{"compound": "niobium phosphide (NbP)", "space_group": "I4₁md", "system": "ε_[001] = -2%, uniaxial", "method": "LDA", "strain energy [meV atom⁻¹]": 4.542, "uniaxial tensile stress (negative in compression) [GPa]": -4.553}
{"compound": "ordered Si₀.₁₂₅Ge₀.₈₇₅", "space_group": "P3m1", "system": "ε_[0001] = -4.5%, uniaxial", "method": "r2SCAN", "remark": "doubtful", "strain energy [meV atom⁻¹]": 24.84}
{"compound": "Hf₂TiNb₃N₆", "space_group": "P3m1", "system": "ε_[11-20] = +1.5%, uniaxial", "method": "PET-OMAD-S (machine-learned potential)", "strain energy [meV atom⁻¹]": 2.337, "uniaxial tensile stress (negative in compression) [GPa]": 4.595}
{"compound": "HfTaC₂", "space_group": "R-3m", "system": "biaxially strained by -0.5% in the (0001) plane", "method": "MACE-MPA-0 (machine-learned potential)", "strain energy [meV atom⁻¹]": 1.247, "average in-plane stress (σxx + σyy)/2 (tensile > 0) [GPa]": -3.416}
{"compound": "Y₂ScGaAlN₅", "space_group": "Cm", "system": "+1.5% strain along [100], no Poisson relaxation", "method": "PET-OMAD-S (machine-learned potential)", "strain energy [meV atom⁻¹]": 2.571, "uniaxial tensile stress (negative in compression) [GPa]": 4.710}
{"compound": "cubic perovskite cesium cadmium fluoride", "system": "biaxially strained by +3% in the (111) plane", "method": "r2SCAN", "strain energy [meV atom⁻¹]": 8.497, "average in-plane stress (σxx + σyy)/2 (tensile > 0) [GPa]": 2.684}
{"compound": "SnSiO4", "space_group": "Cmmm", "system": "-3% biaxial strain in the (001) plane, other dimensions held", "method": "LDA", "strain energy [meV atom⁻¹]": 34.26, "average in-plane stress (σxx + σyy)/2 (tensile > 0) [GPa]": -20.38}
{"compound": "CsCl-type silver fluoride", "system": "biaxially strained by -1% in the (001) plane", "method": "PBE", "strain energy [meV atom⁻¹]": 1.078, "average in-plane stress (σxx + σyy)/2 (tensile > 0) [GPa]": -0.931}